| formula | space group | method | remark | magnetic moment per atom [Bohr magnetons per atom] |
|---|---|---|---|---|
| AcTe3 | P21/m | r²SCAN+rVV10 | - | 0.0 |
| Al4As3Ga2Sb3 | P-4m2 | r²SCAN+rVV10 | - | 0.0 |
| AgCaMo2O8 | P21 | r²SCAN+U | - | 0.0 |
| KTi3Mo10S26 | P-6 | r2SCAN | the magnetic order is undecided | 0.0 |
| Al2LaO6Y | Pmc21 | r2SCAN | - | 0.0 |
| As4Ga10Te12Zn3 | P-43n | r²SCAN+rVV10 | - | 0.0 |
| Ge3LaSc | P63/mmc | PBEsol | - | 0.0 |
| La2Ga4O9 | Pnma | r²SCANh | - | 0.0 |
| Fe4Ge2ScTi | P4/mmm | r2SCAN | - | 1.1 |
| TmMg2 | Cmcm | r2SCAN | 4f moments left out; the magnetic order is undecided | 0.1 |
| N5TaTi4 | I4/m | r2SCAN | - | 0.0 |
| Zr2CuN | P63/mmc | r2SCAN | - | 0.0 |